DFT results

At the r2SCAN+rVV10 level, AgC2N2H4S [P-1] shows a F_vib including zero-point energy at 50 K of 185 meV/atom, a F_vib including zero-point energy at 100 K of 183 meV/atom, a F_vib including zero-point energy at 200 K of 172 meV/atom, a F_vib including zero-point energy at 298 K of 157 meV/atom, a F_vib including zero-point energy at 600 K of 85 meV/atom and a F_vib including zero-point energy at 1000 K of -49 meV/atom.
At the HSE06 + SOC level, hole-type charge carriers in La2ScSbO7 [Imma] shows a Seebeck coefficient S at T = 300 K and doping concentration 1e+18 cm⁻³ of 562 uV/K, a Seebeck coefficient S at T = 300 K and doping concentration 1e+19 cm⁻³ of 366 uV/K, a Seebeck coefficient S at T = 300 K and doping concentration 1e+20 cm⁻³ of 184 uV/K and a Seebeck coefficient S at T = 300 K and doping concentration 1e+21 cm⁻³ of 73 uV/K.
According to DFT (r2SCAN), CuScOS [P4/nmm] has an rms thermal displacement of S atoms parallel to c at 298 K of 0.087 Å and a u_rms of S perpendicular to c at 298 K of 0.113 Å.
According to r2SCAN+U, high-pressure (VO)2P2O7 (at 300 K) has a Λ_median of heat-carrying phonons of 60 nm, a median heat-carrier speed of 3.7 km/s and a median phonon lifetime (heat-carrying modes) of 13 ps.